Computed values

DFT (PBEsol) gives Ta4VC5 in R-3m a lattice parameter along the a axis of 3.109 angstrom and a cell parameter along the c axis of 37.75 angstrom.
DFT (PBEsol) gives rhombohedral ordered Ga0.5Al0.5Sb in R3m, #160 (+2.4% biaxial strain in the (0001) plane ({111} of the parent cubic lattice)) a lattice parameter along the a axis of 4.448 angstrom and a cell parameter along the c axis of 21.00 angstrom.
r2SCAN+D3(BJ) gives ZrTiPt2Te8 in P2/m a lattice parameter along the a axis of 6.870 angstrom, a b lattice parameter of 3.963 angstrom, a cell parameter along the c axis of 11.99 angstrom and a ∠(a, c) of the conventional cell of 90.05 °.
DFT (PBEsol) gives Co2NiAg in P3m1 a lattice parameter along the a axis of 2.576 angstrom and a cell parameter along the c axis of 16.84 angstrom.
DFT (r2SCAN) predicts that monoclinic ordered TiSi0.5Ge0.5 in C2/m, #12 has a lattice parameter along the a axis of 5.746 angstrom, a b lattice parameter of 7.532 angstrom, a cell parameter along the c axis of 2.871 angstrom and a ∠(a, c) of the conventional cell of 101.1 °.
DFT (PBEsol) predicts that Ca at the In position in rhombohedral NaInF4 in R-3m, #166 (on 1 of 4 sublattice sites) has a lattice parameter along the a axis of 3.825 angstrom, a cell parameter along the c axis of 18.35 angstrom, an avg. dopant–NN distance (8 neighbors) of 2.321 angstrom and a per-atom volume change ΔV/V_0 of 0.895 %.
DFT (r2SCAN) predicts that CaAs3 in C2/m has a lattice parameter along the a axis of 9.111 angstrom, a b lattice parameter of 7.625 angstrom, a cell parameter along the c axis of 5.839 angstrom, a density ρ of 4.691 g/cm3, a mean NN distance of 2.582 angstrom and a ∠(a, c) of the conventional cell of 112.4 °. Measurements on CaAs3 (CaP3 type, P-1) find a density of 4.78 g/cm³ (X-ray density, X-ray diffraction).
DFT (PBE) predicts that As at the N position in zinc blende InN (on 1 of 16 sublattice sites) has a lattice parameter along the a axis of 5.117 angstrom, an avg. dopant–NN distance (4 neighbors) of 2.532 angstrom and a per-atom volume change ΔV/V_0 of 3.929 %.
DFT (PBE) gives L21 MnAu2Al a lattice parameter along the a axis of 6.388 angstrom, a density ρ of 12.12 g/cm3, a mean NN distance of 2.766 angstrom and a shortest interatomic contact of 2.766 angstrom. Experiment gives MnAu2Al (Fm-3m) a = 6.36 Å (L21, 298 K).
DFT (PBEsol) predicts that S at the Se position (4-fold site) in rhombohedral K3SbSe4 in R3c, #161 (on 1 of 16 sublattice sites) has a lattice parameter along the a axis of 11.44 angstrom, a cell parameter along the c axis of 13.28 angstrom, a mean distance between the dopant and the closest atom of 2.354 angstrom and a per-atom volume change ΔV/V_0 of -0.532 %.
DFT (PBEsol) predicts that Cl at the O position (site 3 of 6) in monoclinic ordered Mg0.5Zn0.5O in Cm, #8 (on 1 of 18 sublattice sites) has a lattice parameter along the a axis of 11.98 angstrom, a b lattice parameter of 3.303 angstrom, a cell parameter along the c axis of 7.743 angstrom, an avg. dopant–NN distance (4 neighbors) of 2.415 angstrom and a per-atom volume change ΔV/V_0 of 4.233 %.
DFT (PBEsol) predicts that an atomically thin sheet of GeBiSbTe4 has a lattice parameter along the a axis of 4.217 angstrom and a separation of the outermost nuclei along the surface normal of 11.01 angstrom.
DFT (PBEsol) predicts that Pt2GaSb in Pmn21 has a lattice parameter along the a axis of 3.824 angstrom, a b lattice parameter of 6.007 angstrom, a cell parameter along the c axis of 6.158 angstrom, a density ρ of 13.66 g/cm3, a mean NN distance of 2.583 angstrom and a shortest interatomic contact of 2.528 angstrom.
DFT (PBEsol) gives hexagonal TaNb2N3 in P-6m2, #187 (biaxially strained by +1.5% in the (0001) plane) a lattice parameter along the a axis of 2.975 angstrom and a cell parameter along the c axis of 8.543 angstrom.
DFT (PBE) predicts that Bi substituting for Ge (next to 4 Ge) in Si3Ge5 in P-43m (1 in 20) has a lattice parameter along the a axis of 5.703 angstrom, an avg. dopant–NN distance (4 neighbors) of 2.732 angstrom and a per-atom volume change ΔV/V_0 of 2.951 %.
DFT (PBEsol) gives Li at the Mg position (site 3 of 5) in monoclinic ordered Mg0.875Zn0.125O in P2/m, #10 (doped with 14.3% lithium) a lattice parameter along the a axis of 5.132 angstrom, a b lattice parameter of 2.987 angstrom, a cell parameter along the c axis of 9.849 angstrom, an avg. dopant–NN distance (6 neighbors) of 2.137 angstrom and a per-atom volume change ΔV/V_0 of -1.296 %.
DFT (r2SCAN) predicts that Sn at the Ga position in monoclinic ordered Ga0.4Al0.6Sb in C2, #5 (on 1 of 6 sublattice sites) has a lattice parameter along the a axis of 13.88 angstrom, a b lattice parameter of 6.214 angstrom, a cell parameter along the c axis of 9.812 angstrom, an avg. dopant–NN distance (4 neighbors) of 2.855 angstrom and a per-atom volume change ΔV/V_0 of 2.420 %.
DFT (PBEsol) predicts that Al at the Si position in chalcopyrite MgSiN2 (doped with 25% aluminum) has a lattice parameter along the a axis of 4.636 angstrom, a cell parameter along the c axis of 8.131 angstrom, an avg. dopant–NN distance (4 neighbors) of 1.874 angstrom and a per-atom volume change ΔV/V_0 of 2.941 %.
DFT (PBE) gives rhombohedral MgGeSSe in R3m, #160 a lattice parameter along the a axis of 3.886 angstrom and a cell parameter along the c axis of 19.09 angstrom.
DFT (PBEsol) predicts that an atomically thin sheet of ordered W0.5Mo0.5Te2 has a lattice parameter along the a axis of 3.431 angstrom, a b lattice parameter of 6.261 angstrom, a mean NN distance of 2.734 angstrom, a separation of the outermost nuclei along the surface normal of 4.168 angstrom and an average distance d_avg from Te to the 3 nearest atoms of 2.756 angstrom.
DFT (r2SCAN) predicts that Ga at the Si position (next to 4 Si) in tetragonal ordered Si0.75Ge0.25 in P-4m2, #115 (on 1 of 24 sublattice sites) has a lattice parameter along the a axis of 3.889 angstrom, a cell parameter along the c axis of 5.494 angstrom, an avg. dopant–NN distance (4 neighbors) of 2.390 angstrom and a per-atom volume change ΔV/V_0 of 0.445 %.
DFT (PBEsol) gives Bi substituting for Ge in Li2TiGeO5 in P4/nmm (1 in 4) a lattice parameter along the a axis of 6.676 angstrom, a cell parameter along the c axis of 4.506 angstrom, an avg. dopant–NN distance (4 neighbors) of 2.123 angstrom and a per-atom volume change ΔV/V_0 of 4.066 %.
DFT (PBEsol) predicts that Al substituting for Cd in Cd2SnO4 in Pbam (1 in 8) has a lattice parameter along the a axis of 5.506 angstrom, a b lattice parameter of 9.941 angstrom, a cell parameter along the c axis of 3.204 angstrom, an avg. dopant–NN distance (6 neighbors) of 2.046 angstrom and a per-atom volume change ΔV/V_0 of -1.697 %.
DFT (PBEsol) gives Cd at the Ga position (site 1 of 4) in orthorhombic Ga4Al2P5As in Pmm2, #25 (doped with 12.5% cadmium) a lattice parameter along the a axis of 3.885 angstrom, a b lattice parameter of 3.882 angstrom, a cell parameter along the c axis of 16.67 angstrom, an avg. dopant–NN distance (4 neighbors) of 2.506 angstrom and a per-atom volume change ΔV/V_0 of 1.562 %.
DFT (PBEsol) predicts that Ru at the Co position in rhombohedral CoNi3Al4 in R-3m, #166 (on 1 of 4 sublattice sites) has a lattice parameter along the a axis of 4.048 angstrom, a cell parameter along the c axis of 19.88 angstrom, an avg. dopant–NN distance (8 neighbors) of 2.515 angstrom and a per-atom volume change ΔV/V_0 of 1.182 %.
DFT (PBEsol) predicts that rhombohedral Ti5CN4 in R-3m, #166 has a lattice parameter along the a axis of 2.986 angstrom and a cell parameter along the c axis of 36.62 angstrom.
DFT (PBE) predicts that monoclinic Y2Sc3InN6 in Pm, #6 has a lattice parameter along the a axis of 6.625 angstrom, a b lattice parameter of 4.722 angstrom and a cell parameter along the c axis of 6.641 angstrom.
DFT (LDA) predicts that O substituting for N (site 1 of 3) in Al2NP in P3m1 (1 in 9) has a lattice parameter along the a axis of 3.529 angstrom, a cell parameter along the c axis of 16.68 angstrom, an avg. dopant–NN distance (4 neighbors) of 2.130 angstrom and a per-atom volume change ΔV/V_0 of 1.168 %.
DFT (PBEsol) predicts that tetragonal La2FeCoSi2 in P-4m2, #115 has a lattice parameter along the a axis of 3.989 angstrom, a cell parameter along the c axis of 7.188 angstrom, a density ρ of 6.515 g/cm3, a mean NN distance of 2.538 angstrom and an average distance d_avg from Fe to the 4 nearest atoms of 2.301 angstrom.
DFT (PBE) predicts that Ta at the W position in tetragonal WAl4 in I4/m, #87 (on 1 of 5 sublattice sites) has a lattice parameter along the a axis of 6.561 angstrom, a cell parameter along the c axis of 3.624 angstrom, an avg. dopant–NN distance (12 neighbors) of 2.827 angstrom and a per-atom volume change ΔV/V_0 of 1.192 %.
DFT (PBE) predicts that B at the Zn position (site 1 of 2) in trigonal BeZn5O6 in P31m, #157 (doped with 6.67% boron) has a lattice parameter along the a axis of 5.463 angstrom, a cell parameter along the c axis of 5.087 angstrom, an avg. dopant–NN distance (4 neighbors) of 1.534 angstrom and a per-atom volume change ΔV/V_0 of -3.090 %.
DFT (PBEsol) predicts that Sb at the Ge position in a sheet of GeTiO3 (on 1 of 6 sublattice sites) has a lattice parameter along the a axis of 4.994 angstrom, a separation of the outermost nuclei along the surface normal of 4.178 angstrom, an avg. dopant–NN distance (3 neighbors) of 1.978 angstrom and a ΔA_atom/A_atom of 0.229 %.